Simulation summary

When AuMg4PtRh2 [R-3m] is calculated with PET-OMAD-S (machine-learned potential), the polycrystalline shear modulus in the Voigt-Reuss-Hill approximation is 45.86 GPa, the VRH Young's modulus is 121.8 GPa, the elastic tensor component C11 is 205.8 GPa, the elastic tensor component C12 is 85.16 GPa, the elastic tensor component C13 is 63.77 GPa and the elastic tensor component C33 is 227.7 GPa.

When HgN2V3 [P63/mmc] is calculated with SevenNet-0 (machine-learned potential), the polycrystalline shear modulus in the Voigt-Reuss-Hill approximation is 20.49 GPa, the VRH Young's modulus is 59.16 GPa, the elastic tensor component C11 is 231.3 GPa, the elastic tensor component C12 is 207.8 GPa, the elastic tensor component C13 is 131.0 GPa and the elastic tensor component C33 is 206.4 GPa.

We ran PBEsol on Ta3Ni [Pm-3n] (on the lattice of Ta3Ru) and found that its polycrystalline shear modulus in the Voigt-Reuss-Hill approximation is 91.12 GPa, its VRH Young's modulus is 234.7 GPa, its elastic tensor component C11 is 377.2 GPa, its elastic tensor component C12 is 87.50 GPa, its elastic tensor component C44 is 66.20 GPa and its largest local magnetic moment (spin contribution) is 0.000 μB.

We ran MACE-MPA-0 (machine-learned potential) on AgAl5Co4 [P4/mmm] and found that its polycrystalline shear modulus in the Voigt-Reuss-Hill approximation is 76.61 GPa, its VRH Young's modulus is 198.5 GPa, its elastic tensor component C11 is 272.6 GPa, its elastic tensor component C12 is 110.1 GPa, its elastic tensor component C13 is 127.8 GPa and its elastic tensor component C33 is 193.2 GPa.

We ran MACE-MPA-0 (machine-learned potential) on Cs2IrNaO6 [Fm-3m] and found that its polycrystalline shear modulus in the Voigt-Reuss-Hill approximation is 11.29 GPa, its VRH Young's modulus is 31.16 GPa, its elastic tensor component C11 is 51.65 GPa, its elastic tensor component C12 is 39.03 GPa, its elastic tensor component C44 is 16.67 GPa and its polycrystalline Poisson's ratio ν (Hill average) is 0.380.

We ran MACE-MPA-0 (machine-learned potential) on CoPdGe2Si2 [R-3m] and found that its polycrystalline shear modulus in the Voigt-Reuss-Hill approximation is 28.49 GPa, its VRH Young's modulus is 79.52 GPa, its elastic tensor component C11 is 153.2 GPa, its elastic tensor component C12 is 96.70 GPa, its elastic tensor component C13 is 122.5 GPa and its elastic tensor component C33 is 173.8 GPa.

We ran MACE-MPA-0 (machine-learned potential) on Pb2BiI [R-3m] and found that its polycrystalline shear modulus in the Voigt-Reuss-Hill approximation is 10.42 GPa, its VRH Young's modulus is 27.88 GPa, its elastic tensor component C11 is 44.49 GPa, its elastic tensor component C12 is 20.71 GPa, its elastic tensor component C13 is 23.62 GPa and its elastic tensor component C33 is 33.65 GPa.

When CoPd2Sb8 [P-1] is calculated with SevenNet-0 (machine-learned potential) (remark: doubtful: it relaxed to a cell whose proportions differ from the given one's by over 8%), the polycrystalline shear modulus in the Voigt-Reuss-Hill approximation is 13.85 GPa, the VRH Young's modulus is 38.99 GPa, the polycrystalline Poisson's ratio ν (Hill average) is 0.408, the polycrystalline longitudinal sound velocity is 3.352 km/s, the polycrystalline transverse sound velocity is 1.324 km/s and the Debye temperature derived from elastic moduli is 155.3 K.

When AlAs6Ga6Sb [R3m] is calculated with PET-OMat-S+D3(BJ) (machine-learned potential), the polycrystalline shear modulus in the Voigt-Reuss-Hill approximation is 37.50 GPa, the VRH Young's modulus is 93.86 GPa, the elastic tensor component C11 is 119.1 GPa, the elastic tensor component C12 is 37.53 GPa, the elastic tensor component C13 is 31.21 GPa and the elastic tensor component C33 is 128.8 GPa.

We ran PBEsol on BrHPbSe [P63mc] and found that its polycrystalline shear modulus in the Voigt-Reuss-Hill approximation is 3.90 GPa, its VRH Young's modulus is 10.83 GPa, its elastic tensor component C11 is 28.45 GPa, its elastic tensor component C12 is 25.91 GPa and its elastic tensor component C13 is 6.17 GPa.

We ran PET-MAD-S 1.6 (machine-learned potential) on Ge4SSeTe2 [R3m] (R3m ordering, 30% unlike pairs) and found that its polycrystalline shear modulus in the Voigt-Reuss-Hill approximation is 22.09 GPa, its VRH Young's modulus is 53.43 GPa, its elastic tensor component C11 is 83.96 GPa, its elastic tensor component C12 is 22.89 GPa, its elastic tensor component C13 is 21.68 GPa and its elastic tensor component C33 is 25.52 GPa.

We ran PET-OMat-S (machine-learned potential) on AuNi6Rh [P4/mmm] and found that its polycrystalline shear modulus in the Voigt-Reuss-Hill approximation is 80.17 GPa, its VRH Young's modulus is 210.9 GPa, its elastic tensor component C11 is 259.9 GPa, its elastic tensor component C12 is 157.0 GPa, its elastic tensor component C13 is 156.0 GPa and its elastic tensor component C33 is 255.5 GPa.

When F6MoSb [P-3] is calculated with PET-OMat-S (machine-learned potential) (remark: not the ground state), the polycrystalline shear modulus in the Voigt-Reuss-Hill approximation is 14.89 GPa, the VRH Young's modulus is 32.08 GPa, the highest zone-center phonon frequency of the computed cell is 583.3 cm-1, the total energy with respect to the R-3-ordered phase is -1.923 meV/atom, the polycrystalline Poisson's ratio ν (Hill average) is 0.077 and the polycrystalline longitudinal sound velocity is 2.934 km/s.

When simple cubic P is calculated with optB88-vdW (remark: doubtful), the polycrystalline shear modulus in the Voigt-Reuss-Hill approximation is 39.53 GPa, the VRH Young's modulus is 105.5 GPa and the polycrystalline Poisson's ratio ν (Hill average) is 0.334. Experiment gives P (plastic crystal phase) a shear modulus of 1.8 GPa. Experiment gives P (white, I-43m) a Young's modulus of 4.61 GPa and a Poisson's ratio of 0.335.

We ran PET-MAD-S 1.6+D3(BJ) (machine-learned potential) on Pt2Se6Sn [C2/m] and found that its polycrystalline shear modulus in the Voigt-Reuss-Hill approximation is 20.84 GPa, its VRH Young's modulus is 53.01 GPa and its polycrystalline Poisson's ratio ν (Hill average) is 0.272.

When AlSTe [P21/c] is calculated with PET-OMAD-S (machine-learned potential), the polycrystalline shear modulus in the Voigt-Reuss-Hill approximation is 17.77 GPa, the VRH Young's modulus is 47.74 GPa, the polycrystalline Poisson's ratio ν (Hill average) is 0.343, the polycrystalline longitudinal sound velocity is 4.036 km/s, the polycrystalline transverse sound velocity is 1.972 km/s and the Debye temperature derived from elastic moduli is 233.2 K.